Calculated properties

r2SCAN gives interstitial O in amorphous In-Ga-Zn oxide (In:Ga:Zn = 4:2:3) (charge 0, as a peroxide ion, with O bonded to In at 2.11 Å, In at 2.29 Å, and O bonded to In at 2.17 Å, In at 2.21 Å) (remark: a learned potential made the glass) an O–O bond distance of 1.468 Å, a harmonic wavenumber of the highest localised defect vibration (host immobilised) of 916 cm^-1 and an average net Bader charge on that O of -0.71 e.

r2SCAN predicts that an interstitial O₂ molecule in 2:1:2 amorphous In-Ga-Zn oxide (ratio In:Ga:Zn) (charge -1, as a superoxide ion, with O bonded to Zn at 2.19 Å, Ga at 2.30 Å, and O bonded to In at 2.33 Å, Zn at 2.42 Å) (remark: a learned potential made the glass) has an O–O bond distance of 1.330 Å, a harmonic wavenumber of the highest localised defect vibration (host immobilised) of 1122 cm^-1 and an average net Bader charge on that O of -0.43 e.

r2SCAN gives an interstitial O2 molecule in amorphous InGaZnO4 of low density (5.24 g/cm³) (charge -1, as a superoxide ion, with O bonded to Ga at 2.06 Å, Zn at 2.22 Å, and O bonded to In at 2.36 Å) (remark: a learned potential made the glass) an O–O bond distance of 1.330 Å, a harmonic wavenumber of the highest localised defect vibration (host immobilised) of 1132 cm^-1 and an average net Bader charge on that O of -0.39 e.

r2SCAN gives a single O₂ molecule in an interstitial position in amorphous 1:5 In-Ga oxide (charge -1, as a superoxide ion, with O bonded to In at 2.18 Å, and O bonded to In at 2.18 Å) (remark: a learned potential made the glass) an O–O bond distance of 1.314 Å, a harmonic wavenumber of the highest localised defect vibration (host immobilised) of 1204 cm^-1 and an average net Bader charge on that O of -0.39 e.

r2SCAN predicts that O interstitial in amorphous In-Ga-Zn-O (In:Ga:Zn = 1:1:2) (charge 0, as a peroxide ion, with O bonded to Ga at 1.90 Å, In at 2.47 Å, and O bonded to Ga at 1.89 Å, Zn at 2.03 Å) (remark: a learned potential made the glass) has an O–O bond distance of 1.483 Å, a harmonic wavenumber of the highest localised defect vibration (host immobilised) of 891 cm^-1 and an average net Bader charge on that O of -0.72 e.

r2SCAN gives amorphous indium zinc oxide (In:Zn = 1:1 in atomic ratio) with interstitial oxygen (charge 0, as a peroxide ion, with O bonded to Zn at 2.02 Å, In at 2.24 Å, and O bonded to In at 2.19 Å, In at 2.32 Å) (remark: a learned potential made the glass) an O–O bond distance of 1.470 Å, a harmonic wavenumber of the highest localised defect vibration (host immobilised) of 885 cm^-1 and an average net Bader charge on that O of -0.71 e.

r2SCAN gives an interstitial O₂ molecule in 5:1:6 amorphous In-Ga-Zn oxide (ratio In:Ga:Zn) (charge 0, as a triplet O2 molecule, with O bonded to no metal, and O bonded to no metal) (remark: a learned potential made the glass) an O–O bond distance of 1.214 Å, a harmonic wavenumber of the highest localised defect vibration (host immobilised) of 1507 cm^-1 and an average net Bader charge on that O of -0.08 e.

r2SCAN predicts that an interstitial O2 molecule in amorphous In-Ga oxide (In:Ga = 1:1) (charge 0, as a triplet O2 molecule, with O bonded to In at 2.43 Å, and O bonded to In at 2.42 Å) (remark: a learned potential made the glass) has an O–O bond distance of 1.213 Å, a harmonic wavenumber of the highest localised defect vibration (host immobilised) of 1490 cm^-1 and an average net Bader charge on that O of -0.09 e.

r2SCAN gives O interstitial in amorphous In-Ga-Zn-O (In:Ga:Zn = 1:3:2) (charge 0, as a peroxide ion, with O bonded to Ga at 1.87 Å, Zn at 2.06 Å, Zn at 2.44 Å, and O bonded to Zn at 1.94 Å, Zn at 1.99 Å) (remark: a learned potential made the glass) an O–O bond distance of 1.485 Å, a harmonic wavenumber of the highest localised defect vibration (host immobilised) of 893 cm^-1 and an average net Bader charge on that O of -0.71 e.

r2SCAN gives a single O₂ molecule in an interstitial position in amorphous 2:1 In-Zn oxide (charge -2, as a peroxide ion, with O bonded to Zn at 1.99 Å, In at 2.18 Å, Zn at 2.26 Å, and O bonded to In at 2.18 Å, In at 2.22 Å) (remark: a learned potential made the glass) an O–O bond distance of 1.458 Å, a harmonic wavenumber of the highest localised defect vibration (host immobilised) of 937 cm^-1 and an average net Bader charge on that O of -0.71 e.

r2SCAN predicts that O interstitial in amorphous In-Ga-Zn-O (In:Ga:Zn = 4:1:1) (charge 0, as a peroxide ion, with O bonded to In at 2.12 Å, Ga at 2.18 Å, and O bonded to Zn at 1.97 Å, In at 2.12 Å) (remark: a learned potential made the glass) has an O–O bond distance of 1.460 Å, a harmonic wavenumber of the highest localised defect vibration (host immobilised) of 916 cm^-1 and an average net Bader charge on that O of -0.69 e.

r2SCAN gives STHs (O-O peroxide defect, q = +2) in a-Ga-Zn-O (Ga/Zn = 5/1) (charge +2, as a peroxide ion, with O bonded to Ga at 1.99 Å, Zn at 2.02 Å, and O bonded to Ga at 1.89 Å, Zn at 1.94 Å) (remark: a learned potential made the glass; the holes would rather be in the valence band) an O–O bond distance of 1.528 Å, a harmonic wavenumber of the highest localised defect vibration (host immobilised) of 827 cm^-1 and an average net Bader charge on that O of -0.72 e.